Computed values

Compound, Space group, Theory, Calculated band gap [eV], lab value
Au1 F6 H1 Rb2, "I4/mmm, #139", DFT-r2SCAN, 2.56, -
Br6 Fr2 Tc1, "Fm-3m, #225", r2SCAN+rVV10, 1.93, -
Co2 Ni1 Zn1, "P4mm, #99", DFT-HSE06, 0.00, -
manganese selenide, "Amm2, #38", DFT-HSE06, 2.28, "MnSe (NaCl type, Fm-3m): band gap = 2.5 eV"
KNaCeSe3, P21/m, r2SCAN+rVV10, 0.94, -
ZrMnSb2, C2/m, DFT-r2SCAN, 0.00, -
B1 F13 Sn5, "P21/c, #14", DFT-HSE06, 4.92, -
Mn5 S8, "C2/m, #12", DFT-HSE06, 0.00, -
CaTa2N4, Cmcm, DFT-HSE06, 1.16, -
Cu2 Mg1 Sn1 Te4, "Pmn21, #31", r2SCAN+rVV10, 0.46, -
F2 H2 N1 P1, "P21/c, #14", DFT-HSE06, 5.78, -
KCaAlH6, P312, DFT-r2SCAN, 2.87, -